Calculated properties

fluorinated (-111) surface of monoclinic HfO2 with 18.3 F atoms per nm², C atom (bonded to H, C and 2 Co) of intact adsorbed dicobalt hexacarbonyl tert-butylacetylene, at a coverage of 0.76/nm² by r²SCAN on r²SCAN+rVV10 geometries (remark: the surface is metastable, as it has a lower form; a bond of the surface opens) → Bader charge of C (ground state) -0.38 e
hydroxylated α-Al2O3(0001), with 15.3 bridging OH per nm², C atom (in a molecule with no bond to the surface; bonded to 3 H and Si; one of 3 alike) of intact adsorbed SiMe3(OMe), coverage 0.73 per nm² by r²SCAN on r²SCAN+rVV10 geometries → Bader charge of C (ground state) -0.77 e, Bader charge of C (with the core hole, counting its charge) -1.42 e, adsorbate's gain of Bader electrons with the core hole (which overstates the charge transfer) 0.06, range of the initial-state C 1s shifts over the like atoms (highest less lowest) 0.19 eV
adsorbate-free β-Si3N4(0001), C atom (in C12H9Co2O6; bonded to 3 H and C; one of 3 alike) of reacted dicobalt hexacarbonyl tert-butylacetylene (split into C12H9Co2O6 (on N and Si) and H (on N)), at a coverage of 0.67/nm² by r²SCAN on r²SCAN+rVV10 geometries (remark: the surface is metastable, as it has a lower form; other products may be lower) → Bader charge of C (ground state) 0.00 e, Bader charge of C (with the core hole, counting its charge) -1.08 e, adsorbate's gain of Bader electrons with the core hole (which overstates the charge transfer) 0.15, range of the initial-state C 1s shifts over the like atoms (highest less lowest) 0.38 eV
hydroxylated wurtzite ZnO(0001) with a bridging OH density of 5.6 × 10¹⁴ cm⁻², C atom (bonded to 3 H and N; one of 4 alike) of intact adsorbed SiMe2(NMe2)2, at a coverage of 0.92/nm² by r²SCAN on r²SCAN+rVV10 geometries (remark: the slab has an unscreened polarization field; a bond of the surface opens) → Bader charge of C (ground state) 0.25 e, Bader charge of C (with the core hole, counting its charge) -0.80 e, adsorbate's gain of Bader electrons with the core hole (which overstates the charge transfer) 0.16, range of the initial-state C 1s shifts over the like atoms (highest less lowest) 0.29 eV